* AlBN₂ [Imm2], zinc at the boron position (site 1 of 3), 25% Zn substitution: HSE06+D3(BJ) calculated gap between filled and empty levels 0.000 eV
* V4SbSe8 (001) [F-43m], 5.1 Å slab: HISS (remark: doubtful: this k-mesh is coarse for a metal) work function 5.50 eV
* SrAg6In4 [P3], germanium-on-indium substitution (GeIn) (11-fold site), 1 out of 12: AM05 density of states within about 0.4 eV of the Fermi level 0.372 states/eV per atom
* BaCaCdAsBi [Cmc21], (100) surface, 6.8 Å film: GGA-PBEsol electron affinity 3.48 eV
* PdAl2 [Fm-3m]: r2SCAN+rVV10 density of states within about 0.4 eV of the Fermi level 0.377 states/eV per atom
* VSe5 [Cmcm], free-standing 2D crystal, 1 layer thick: r2SCAN+SOC (remark: doubtful: the k-mesh, or the interpolation on it, may be too coarse) density of states within about 0.2 eV of the Fermi level 0.111 states/eV per atom
* ScIn3S6 [R3], arsenic-on-sulfur substitution (AsS) (site 2 of 2), 1 out of 18: GGA-PBEsol calculated gap between filled and empty levels 0.000 eV
* MgCd2SSe2 [Immm]: PET-OMat-S (machine-learned potential) shear modulus (Hill average) 33.46 GPa, Young's modulus (Hill average) 85.38 GPa, Poisson's ratio (Hill average) 0.276, longitudinal speed of sound in a polycrystal 4.415 km/s, transverse speed of sound in a polycrystal 2.457 km/s, elastic Debye temperature 291.0 K